- 4H-SiC in P63mc, C 1s core level, reference: graphite, in space group 194: DFT (r2SCAN) binding energy from the valence band top 281.61 eV, binding energy shift -2.79 eV, initial state part of the shift -2.66 eV, screening part of the shift -0.13 eV
- ordered W0.5Mo0.5S2 in Amm2, No. 38, W 4f7/2 XPS peak: hybrid DFT (HSE06) binding energy from the valence band top 32.02 eV